Computed values

Within PBEsol+SOC, PuSi [Pnma] is found to have a DOS within ~0.4 eV of EF of 2.527 states/eV per atom, a highest spin magnetic moment among all atomic sites of 4.769 μB and a largest absolute orbital contribution to an atom's magnetic moment of 2.443 μB. Within rev-vdW-DF2, the (100) surface of CaRuIrSi2 [I-4m2] (6.2 Å film) is found to have a workfunction of 4.4 eV. Within r2SCAN+rVV10, AsSc₂ [P6̄2m, no. 189] (remark: doubtful: it includes the strain energy of another functional's geometry) is found to have an enthalpy of formation of -1.1 eV/atom. CoMo₂Ni [I4/mmm, no. 139] was studied in DFT (r2SCAN), where its magnetization M equals 0.3 μB per atom.